Computed values

Compound, Symmetry, Method, Average QTAIM charge of V [e], Average QTAIM charge of Mo [e], Average QTAIM charge of Cr [e]
CrMo5V2, "Pbam, orthorhombic", r2SCAN, 0.71, -0.28, 0.01